ordered Sb2AsTe1.5S0.5 (#8) by DFT-LDA (remark: doubtful: it includes the strain energy of another functional's geometry) → enthalpy of mixing ΔH_mix from the C2/m end members Sb2AsS2 and Sb2AsTe2 16.85 meV/atom